DFT-r2SCAN gives IrRh₃Th₂Si₄ [#115] a Rh–Si nearest-neighbor distance of 2.42 Å, an Ir–Si nearest-neighbor distance of 2.45 Å and a Th–Rh nearest-neighbor distance of 3.17 Å.